OH/H-terminated Ge(100)-(2×1) (one of each per dimer, all OH on the same side of the dimer row), surface Ge atom (bonded to 2 O and 3 Ge; 1.6 Å below the adsorbate-free surface's top heavy atom) beside reacted InMe3 (split into C2H6In (on O) and CH3 (on Ge)), coverage 0.78 × 10¹⁴ cm⁻²; r2SCAN on r2SCAN+rVV10 geometries (remark: other products may be lower); Bader charge of Ge (ground state): 0.86 e; Bader charge of Ge (with the core hole, counting its charge): 0.65 e